{"compound": "Zn2InPN4", "space_group": "Pmn21", "method": "HSE06", "computed VBM–CBM gap [eV]": 2.81}
{"compound": "C13H9BF2N2S", "space_group": "Cc", "method": "r²SCAN+rVV10", "hole effective mass along the b axis [m_e]": 4.2, "hole effective mass along c [m_e]": 13}
{"compound": "BaSr5Ga4", "space_group": "C2/m", "method": "r2SCAN", "bulk modulus [GPa]": 23.7}
{"compound": "TaRh9Sn2", "space_group": "P4/mmm", "method": "r2SCAN", "Ta 5d contribution to N(E_F) in states per eV per Ta atom": 0.34, "Rh 4d contribution to N(E_F) in states per eV per Rh atom": 0.67, "Sn 5s contribution to N(E_F) in states per eV per Sn atom": 0.14, "Sn 5p contribution to N(E_F) in states per eV per Sn atom": 0.12}
{"compound": "CrZrF6", "space_group": "I4/mmm", "method": "r²SCAN+U", "unsigned quadrupole coupling constant (QCC) of Zr [MHz]": 30.9, "highest nuclear quadrupole resonance frequency of zirconium [MHz]": 9.26}
{"compound": "Co3NiN", "space_group": "Pm-3m", "method": "r2SCAN", "Bader partial charge averaged over Co sites [e]": 0.51, "Bader partial charge averaged over Ni sites [e]": -0.11, "Bader partial charge averaged over N sites [e]": -1.41}
{"compound": "C7H11N3O2S", "space_group": "P-1", "method": "r²SCAN with spin–orbit coupling", "SOC-induced valence-band spin splitting [meV]": 0.00, "valence-band spin-splitting constant [eV Å]": 0.00, "conduction-band spin splitting [meV]": 0.00, "k-linear conduction-band spin-splitting coefficient [eV Å]": 0.00}
{"compound": "SnO(SeO3)", "space_group": "Ima2", "system": "119Sn Mössbauer spectrum", "method": "r2SCAN", "isomer shift at Sn nuclei (CaSnO3 or SnO2 standard) [mm/s]": 0.04, "Sn quadrupole splitting [mm/s]": 0.51, "principal EFG component V_zz at the Sn site [×10²¹ V/m²]": -5.67, "quadrupole asymmetry parameter for tin": 0.76}